Calculated properties

compound  system  theory  remark  result
H-covered Si(100)-p(2×1) with all dimers doubly occupied (one H per dimer Si)  N atom (in NO; bonded to O, and to 2 Si of the surface) of reacted NO (inserted into a surface Si-Si bond), coverage 0.85 per nm²  r2SCAN+rVV10  other products may be lower  bond distance R(N–O) 1.31 Å; interatomic distance of the N-Si bond (adsorbate to substrate) 1.80 Å; vertical offset Δz from the highest non-H atom of the pre-adsorption surface 0.8 Å
bare θ-TaN(0001), ending in Ta  surface Ta atom (bonded to H and 3 N; level with the adsorbate-free surface's top heavy atom; one of 2 alike) beside reacted hexafluoroacetylacetone (enol) (split into C5HF6O2 (on Ta) and H (on Ta)), coverage 1.12 per nm²  RPBE ΔSCF on r2SCAN+rVV10 geometries  its lab check passed, but had no case like this; the surface is metastable, as it has a lower form; its calibration, in a metal, may not carry over; other products may be lower  binding energy of the Ta 4f7/2 photoemission line (zero at the Fermi level, calibrated using one measured line) 22.75 eV